compound; symmetry; case; functional; result
ordered Pt₂Ge₀.₅Si₀.₅; P6̄m2; on the lattice of Ru4GeSi; DFT-PBE; "average distance from each atom to its closest neighbor 2.512 Å; avg. 1NN shell distance (Pt site) 2.728 Å"
NbAsI; Cm; -4.5% uniaxial strain along [100], other dimensions held; DFT-PBE; "average distance from each atom to its closest neighbor 2.610 Å; minimum first-shell distance around Nb 2.441 Å; maximum first-shell Nb–neighbour separation r_max 3.084 Å"
ZrO₂; P4₂/nmc; +1.6% uniaxial strain along [100], other dimensions held; DFT-PBEsol; "average distance from each atom to its closest neighbor 2.081 Å; minimum first-shell distance around Zr 2.076 Å; maximum first-shell Zr–neighbour separation r_max 2.091 Å"
SnSSe; P3m1; +2.4% biaxial strain in the (0001) plane, other dimensions held; r2SCAN+D3(BJ); "average distance from each atom to its closest neighbor 2.660 Å; minimum first-shell distance around Sn 2.620 Å; maximum first-shell Sn–neighbour separation r_max 2.716 Å"